We ran r²SCAN on interstitial Br in AuAl2 in Fm-3m (most stable site, Br next to 4 Al and 1 Au, host Au displaced off the lattice sites) (remark: rough, from a coarse k-mesh) and found that its relaxation volume is 28.1 Å³.

We ran r²SCAN on interstitial Ca in zinc-blende GaAs in F-43m (in the lowest form on its migration path) (remark: this method missed its lab check) and found that its relaxation volume (charge +2, Fermi level at the valence band top) is 29.1 Å³ and its relaxation volume (charge +2, Fermi level at the conduction band bottom) is 64.6 Å³.

We ran DD-r2SCAN on Mg on Si's site next to S on C's site in 4H-SiC in P63mc (in its lowest form at each charge) (remark: not checked against measurements) and found that its relaxation volume (charge 0) is 15.5 Å³, its slope of the formation energy with tensile biaxial strain in the (001) plane (charge 0) is -502 meV/% and its slope of the formation energy with tensile strain under uniaxial stress along [100] (charge 0) is -200 meV/%.

When the Ti-Sr pair (Ti_{Zr}–Sr_{Zr}) in monoclinic zirconium oxide (in its lowest form at each charge) is calculated with DD-r2SCAN (remark: not checked against measurements), the relaxation volume (charge -2, Fermi level at the valence band top) is 12.4 Å³, the relaxation volume (charge -2, Fermi level at the conduction band bottom) is 11.8 Å³, the slope of the formation energy with tensile biaxial strain in the (001) plane (charge -2, Fermi level at the valence band top) is -158 meV/% and the slope of the formation energy with tensile strain under uniaxial stress along [100] (charge -2, Fermi level at the valence band top) is -140 meV/%.

When the vacancy-Te pair (V_{In}–Te_{As}) in CuAu-I ordered In0.5Ga0.5As (an ordered alloy, in its lowest form at each charge) is calculated with DD-r2SCAN (remark: not checked against measurements), the relaxation volume (charge -2, Fermi level at the valence band top) is -14.6 Å³, the relaxation volume (charge -2, Fermi level at the conduction band bottom) is -46.5 Å³, the slope of the formation energy with tensile biaxial strain in the (001) plane (charge -2, Fermi level at the valence band top) is 153 meV/%, the slope of the formation energy with tensile strain under uniaxial stress along [100] of the tetragonal cell (charge -2, Fermi level at the valence band top, minimum over orientations) is 68 meV/% and the slope of the formation energy with tensile strain under uniaxial stress along [100] of the tetragonal cell (charge -2, Fermi level at the valence band top, maximum over orientations) is 82 meV/%.

We ran DD-r2SCAN on the S-Nb pair (S_{O}–Nb_{Hf}) in baddeleyite-type hafnium dioxide (in its lowest form at each charge) (remark: not checked against measurements) and found that its relaxation volume (charge -1, Fermi level at the valence band top) is 5.0 Å³ and its relaxation volume (charge -1, Fermi level at the conduction band bottom) is 3.7 Å³.

When Fe on Ga's site next to Mg on Ga's site in wurtzite GaN in P63mc (in its lowest form at each charge) is calculated with HSE (remark: not checked against measurements), the relaxation volume (charge -1, Fermi level at the valence band top) is 3.9 Å³, the relaxation volume (charge -1, Fermi level at the conduction band bottom) is -2.2 Å³, the slope of the formation energy with tensile biaxial strain in the (001) plane (charge -1, Fermi level at the valence band top) is -72 meV/% and the slope of the formation energy with tensile strain under uniaxial stress along [100] (charge -1, Fermi level at the valence band top) is -24 meV/%.

We ran HSE on the Zr-Zn pair (Zr_{Al}–Zn_{Al}) in wurtzite aluminium nitride (in its lowest form at each charge) (remark: not checked against measurements) and found that its relaxation volume (charge -1, Fermi level at the valence band top) is 13.3 Å³, its relaxation volume (charge -1, Fermi level at the conduction band bottom) is 6.3 Å³, its slope of the formation energy with tensile biaxial strain in the (001) plane (charge -1, Fermi level at the valence band top) is -471 meV/%, its slope of the formation energy with tensile strain under uniaxial stress along [100] (charge -1, Fermi level at the valence band top, minimum over orientations) is -173 meV/% and its slope of the formation energy with tensile strain under uniaxial stress along [100] (charge -1, Fermi level at the valence band top, maximum over orientations) is -156 meV/%.

When the C-Al pair (C_{i}–Al_{C}) in cubic diamond (carbon) (in its lowest form at each charge) is calculated with HSE, the relaxation volume (charge -2, Fermi level at the valence band top) is 20.4 Å³, the relaxation volume (charge -2, Fermi level at the conduction band bottom) is 18.7 Å³, the slope of the formation energy with tensile biaxial strain in the (001) plane (charge -2, Fermi level at the valence band top, minimum over orientations) is -1279 meV/%, the slope of the formation energy with tensile biaxial strain in the (001) plane (charge -2, Fermi level at the valence band top, maximum over orientations) is -610 meV/%, the slope of the formation energy with tensile strain under uniaxial stress along [110] (charge -2, Fermi level at the valence band top, minimum over orientations) is -707 meV/% and the slope of the formation energy with tensile strain under uniaxial stress along [110] (charge -2, Fermi level at the valence band top, maximum over orientations) is -250 meV/%.

When Sb on B's site at the coherent twin boundary on (111) in BP in F-43m (a rotation twin, charge 0) is calculated with r2SCAN (VASP), the relaxation volume (far from the fault) is 21.0 Å³.

When the O-Hf pair (O_{i}–Hf_{Ga}) in beta-gallia (in its lowest form at each charge) is calculated with DD-r2SCAN (remark: not checked against measurements), the relaxation volume (charge -1, Fermi level at the valence band top) is 18.0 Å³, the relaxation volume (charge -1, Fermi level at the conduction band bottom) is 10.8 Å³, the slope of the formation energy with tensile biaxial strain in the (001) plane (charge -1, Fermi level at the valence band top) is -328 meV/% and the slope of the formation energy with tensile strain under uniaxial stress along [100] (charge -1, Fermi level at the valence band top) is -54 meV/%.

We ran r2SCAN (VASP) on B solute atom at an In lattice site, coherent TB on (111), in InP (indium monophosphide) in F-43m (a rotation twin, charge 0) (remark: a relaxation didn't converge) and found that its relaxation volume (far from the fault) is -38.8 Å³.

We ran r²SCAN on the Nb-Ga pair (Nb_{Sn}–Ga_{Sn}) in rutile tin(IV) oxide (in its lowest form at each charge) (remark: not checked against measurements) and found that its relaxation volume (charge 0) is -6.6 Å³, its slope of the formation energy with tensile biaxial strain in the (001) plane (charge 0) is 70 meV/% and its slope of the formation energy with tensile strain under uniaxial stress along [100] (charge 0) is 14 meV/%.

When the H-vacancy pair (H_{i}–V_{Se}) in zinc-blende ZnSe in F-43m (in its lowest form at each charge) is calculated with r²SCAN (remark: not checked against measurements), the relaxation volume (charge +1, Fermi level at the valence band top) is 1.0 Å³, the relaxation volume (charge +1, Fermi level at the conduction band bottom) is 11.5 Å³, the slope of the formation energy with tensile biaxial strain in the (001) plane (charge +1, Fermi level at the valence band top, minimum over orientations) is -24 meV/%, the slope of the formation energy with tensile biaxial strain in the (001) plane (charge +1, Fermi level at the valence band top, maximum over orientations) is 38 meV/%, the slope of the formation energy with tensile strain under uniaxial stress along [110] (charge +1, Fermi level at the valence band top, minimum over orientations) is -16 meV/% and the slope of the formation energy with tensile strain under uniaxial stress along [110] (charge +1, Fermi level at the valence band top, maximum over orientations) is 55 meV/%.

When the H-Ge pair (H_{i}–Ge_{Si}) in alpha-quartz silicon(IV) oxide in P3221 (in its lowest form at each charge) is calculated with HSE (remark: not checked against measurements), the relaxation volume (charge -1, Fermi level at the valence band top) is 37.4 Å³, the relaxation volume (charge -1, Fermi level at the conduction band bottom) is 20.6 Å³, the slope of the formation energy with tensile biaxial strain in the (001) plane (charge -1, Fermi level at the valence band top) is -162 meV/%, the slope of the formation energy with tensile strain under uniaxial stress along [100] (charge -1, Fermi level at the valence band top, minimum over orientations) is -99 meV/% and the slope of the formation energy with tensile strain under uniaxial stress along [100] (charge -1, Fermi level at the valence band top, maximum over orientations) is -39 meV/%.

When C on As's site next to a vacancy of B in cubic BAs in F-43m (in its lowest form at each charge) is calculated with r²SCAN (remark: the spin is unsure; not checked against measurements), the relaxation volume (charge -1, Fermi level at the valence band top) is -12.2 Å³, the relaxation volume (charge -1, Fermi level at the conduction band bottom) is -11.1 Å³, the slope of the formation energy with tensile biaxial strain in the (001) plane (charge -1, Fermi level at the valence band top) is 165 meV/%, the slope of the formation energy with tensile strain under uniaxial stress along [110] (charge -1, Fermi level at the valence band top, minimum over orientations) is 28 meV/% and the slope of the formation energy with tensile strain under uniaxial stress along [110] (charge -1, Fermi level at the valence band top, maximum over orientations) is 134 meV/%.

When Ca on Y's site next to Hf on Y's site in cubic Y2O3 in Ia-3 (in its lowest form at each charge) is calculated with DD-r2SCAN (remark: not checked against measurements), the relaxation volume (charge 0) is -6.1 Å³, the slope of the formation energy with tensile biaxial strain in the (001) plane (charge 0, minimum over orientations) is 54 meV/%, the slope of the formation energy with tensile biaxial strain in the (001) plane (charge 0, maximum over orientations) is 68 meV/%, the slope of the formation energy with tensile strain under uniaxial stress along [110] (charge 0, minimum over orientations) is 3 meV/% and the slope of the formation energy with tensile strain under uniaxial stress along [110] (charge 0, maximum over orientations) is 43 meV/%.

We ran DD-r2SCAN on a Be substitutional on Al (Be_{Al}) in zinc-blende aluminium arsenide (in its lowest form at each charge) (remark: not checked against measurements) and found that its relaxation volume (charge -1, Fermi level at the valence band top) is -10.4 Å³, its relaxation volume (charge -1, Fermi level at the conduction band bottom) is -7.5 Å³, its slope of the formation energy with tensile biaxial strain in the (001) plane (charge -1, Fermi level at the valence band top) is 53 meV/% and its slope of the formation energy with tensile strain under uniaxial stress along [110] (charge -1, Fermi level at the valence band top) is 26 meV/%.

When the Y-Ta pair (Y_{Zr}–Ta_{Hf}) in ordered Hf0.5Zr0.5O2 in Pc (an ordered alloy, in its lowest form at each charge) is calculated with r²SCAN (remark: not checked against measurements), the relaxation volume (charge 0) is 3.1 Å³, the slope of the formation energy with tensile biaxial strain in the (001) plane (charge 0) is -54 meV/% and the slope of the formation energy with tensile strain under uniaxial stress along [100] (charge 0) is -16 meV/%.

When a Zr substitutional on Ga (Zr_{Ga}) in zinc-blende gallium monophosphide (in its lowest form at each charge) is calculated with r²SCAN (remark: not checked against measurements), the relaxation volume (charge -1, Fermi level at the valence band top) is 12.3 Å³, the relaxation volume (charge -1, Fermi level at the conduction band bottom) is 15.4 Å³, the slope of the formation energy with tensile biaxial strain in the (001) plane (charge -1, Fermi level at the valence band top) is -78 meV/% and the slope of the formation energy with tensile strain under uniaxial stress along [110] (charge -1, Fermi level at the valence band top) is -38 meV/%.

We ran DD-r2SCAN on an interstitial Pd atom (Pd_{i}) in cuprite (dicopper oxide) (in the lowest form on its migration path) (remark: a rival form or path lies close; not checked against measurements) and found that its relaxation volume (charge 0) is 9.3 Å³.

When P_{i} diffusion in Ti (titanium) in P63/mmc (at the highest saddle for diffusion within the (001) plane, P next to 6 Ti, host Ti displaced off the lattice sites) is calculated with r²SCAN (remark: rough, from a coarse k-mesh), the relaxation volume is 17.7 Å³.

When an interstitial C atom (C_{i}) in NiSi2 (nickel disilicide) in Fm-3m (most stable site, C next to 3 Si and 1 Ni) is calculated with r²SCAN (remark: rough, from a coarse k-mesh), the relaxation volume is 11.0 Å³.

When the N-Au pair (N_{Si}–Au_{Si}) in elemental silicon-I (in its lowest form at each charge) is calculated with DD-r2SCAN, the relaxation volume (charge -1, Fermi level at the valence band top) is -17.8 Å³, the relaxation volume (charge -1, Fermi level at the conduction band bottom) is -15.1 Å³, the slope of the formation energy with tensile biaxial strain in the (001) plane (charge -1, Fermi level at the valence band top, minimum over orientations) is 88 meV/%, the slope of the formation energy with tensile biaxial strain in the (001) plane (charge -1, Fermi level at the valence band top, maximum over orientations) is 165 meV/%, the slope of the formation energy with tensile strain under uniaxial stress along [110] (charge -1, Fermi level at the valence band top, minimum over orientations) is 29 meV/% and the slope of the formation energy with tensile strain under uniaxial stress along [110] (charge -1, Fermi level at the valence band top, maximum over orientations) is 125 meV/%.

We ran r²SCAN on an interstitial Cl atom (Cl_{i}) in Mo3Si (trimolybdenum silicide) in Pm-3n (another low site, Cl next to 1 Si and 3 Mo, 1.39 Å from the nearest ideal Si site) (remark: rough, from a coarse k-mesh) and found that its relaxation volume is 21.1 Å³.

We ran HSE on Ge on Al's site next to Zr on Al's site in alpha-Al2O3 in R-3c (in its lowest form at each charge) (remark: not checked against measurements) and found that its relaxation volume (charge 0) is 20.0 Å³, its slope of the formation energy with tensile biaxial strain in the (001) plane (charge 0) is -564 meV/% and its slope of the formation energy with tensile strain under uniaxial stress along [100] (charge 0) is -198 meV/%.

We ran HSE on the Si-Si pair (Si_{N}–Si_{N}) in beta-trisilicon tetranitride in P63/m (in its lowest form at each charge) (remark: not checked against measurements) and found that its relaxation volume (charge -2, Fermi level at the valence band top) is 22.0 Å³, its relaxation volume (charge -2, Fermi level at the conduction band bottom) is 17.6 Å³, its slope of the formation energy with tensile biaxial strain in the (001) plane (charge -2, Fermi level at the valence band top) is -477 meV/%, its slope of the formation energy with tensile strain under uniaxial stress along [100] (charge -2, Fermi level at the valence band top, minimum over orientations) is -383 meV/% and its slope of the formation energy with tensile strain under uniaxial stress along [100] (charge -2, Fermi level at the valence band top, maximum over orientations) is 173 meV/%.

We ran r²SCAN on an interstitial Zn atom (Zn_{i}) in sinoite (disilicon dinitride oxide) (in the lowest form on its migration path) (remark: not checked against measurements) and found that its relaxation volume (charge +2, Fermi level at the valence band top) is -15.7 Å³ and its relaxation volume (charge +2, Fermi level at the conduction band bottom) is 5.6 Å³.

We ran DD-r2SCAN on the Zr-Si pair (Zr_{La}–Si_{La}) in A-lanthanum(III) oxide (in its lowest form at each charge) (remark: not checked against measurements) and found that its relaxation volume (charge +2, Fermi level at the valence band top) is -8.0 Å³, its relaxation volume (charge +2, Fermi level at the conduction band bottom) is -7.1 Å³, its slope of the formation energy with tensile biaxial strain in the (001) plane (charge +2, Fermi level at the valence band top) is 464 meV/%, its slope of the formation energy with tensile strain under uniaxial stress along [100] (charge +2, Fermi level at the valence band top, minimum over orientations) is 87 meV/% and its slope of the formation energy with tensile strain under uniaxial stress along [100] (charge +2, Fermi level at the valence band top, maximum over orientations) is 90 meV/%.

We ran HSE on Sn on Ge's site next to a vacancy of Ge in diamond-cubic Ge in Fd-3m (in its lowest form at each charge) and found that its relaxation volume (charge -1, Fermi level at the valence band top) is -15.6 Å³, its relaxation volume (charge -1, Fermi level at the conduction band bottom) is -23.7 Å³, its slope of the formation energy with tensile biaxial strain in the (001) plane (charge -1, Fermi level at the valence band top, minimum over orientations) is 82 meV/%, its slope of the formation energy with tensile biaxial strain in the (001) plane (charge -1, Fermi level at the valence band top, maximum over orientations) is 112 meV/%, its slope of the formation energy with tensile strain under uniaxial stress along [110] (charge -1, Fermi level at the valence band top, minimum over orientations) is -33 meV/% and its slope of the formation energy with tensile strain under uniaxial stress along [110] (charge -1, Fermi level at the valence band top, maximum over orientations) is 113 meV/%.

We ran GGA-PBEsol on interstitial Fe in HfSiO4 in I41/amd (in the lowest form on its migration path) (remark: not checked against measurements) and found that its relaxation volume (charge +3, Fermi level at the valence band top) is 11.3 Å³ and its relaxation volume (charge +3, Fermi level at the conduction band bottom) is 22.3 Å³.

When Cu on Au's site at the coherent twin boundary on (111) in Au in Fm-3m is calculated with r2SCAN (VASP), the relaxation volume (far from the fault) is -5.0 Å³.